First-principles data

Ta2MnS6 (C2/m, no. 12), freestanding sheet, 1 monolayer by r2SCAN+D3(BJ) → DOS within ~0.2 eV of EF 0.292 states/eV per atom, spin polarisation near the Fermi level -56.87 %, highest spin moment of any atom 2.010 Bohr magnetons
BiNbO4 (I41/a) by r2SCAN → formation energy from the elements -2.33 eV/atom
ZnNi4, (110) thin film, ~12 Å slab cut parallel to {210} of the cubic parent structure, with Cu occupying the outermost Ni sites by r2SCAN → DOS within ~0.2 eV of EF 0.819 states/eV per atom, spin polarisation near the Fermi level -57.04 %, highest spin moment of any atom 0.559 Bohr magnetons
LaOH (F-43m), (110) surface, 9.9 Å film by LDA (remark: doubtful: it includes the strain energy of another functional's geometry) → E_surf 0.95 J/m^2
Bi3Pt2Mg8(1 0 0) surface (Cmmm, no. 65), 13.4 Å thick by PBEsol (remark: doubtful: the cell, or its vacuum, may be too small for this result) → E_surf 0.63 J/m^2
AgPS4 (P-1), neutral S vacancy (site 2 of 4), 36-atom cell by r2SCAN+D3(BJ) → mean radial shift ⟨Δr⟩ of the defect's first neighbours (negative if inward) -0.301 Å, maximum host-atom displacement 2.713 Å
Bi3SnAu3 (R-3, no. 148) by r2SCAN → DOS within ~0.4 eV of EF 0.474 states/eV per atom, c11 58.37 GPa, c12 54.15 GPa, c13 39.03 GPa, c33 68.30 GPa, c44 3.63 GPa
Ta2CuO6(1 0 0) surface (Imm2, no. 44), 5.7 Å thick by r2SCAN → highest spin moment of any atom 0.638 Bohr magnetons
GeBi2Se4 (R-3m, no. 166) by r2SCAN → calculated Eg (direct) 0.697 eV
cubic perovskite MoBaO3 (Pm-3m, no. 221), Se_Mo, 1 out of 8 by PBEsol+DMFT → largest lasting magnetic moment of any d shell in the paramagnetic regime 1.363 Bohr magnetons, maximum instantaneous local moment of a d shell 2.094 Bohr magnetons
Ni6AuZn5 (P2/m), (001) surface, 6.2 Å film by r2SCAN+rVV10 (remark: doubtful: the cell's symmetry or starting geometry may have kept it from a lower structure) → E_surf 2.06 J/m^2
Al4Ti2Hf (I4/mmm, no. 139), In_Al, 1 out of 16 by HSE06 → DOS within ~0.4 eV of EF 0.510 states/eV per atom